Simulation summary

Compound & Symmetry & Case & Theory & Lowest zone-center optical phonon frequency (negative if imaginary) [1/cm] \\
\hline
Co3Cd2B2 & Cmmm & - & r2SCAN & 77.00 \\
V3Cu2 & I4/mmm & at 9 gigapascals & PBEsol & 161.3 \\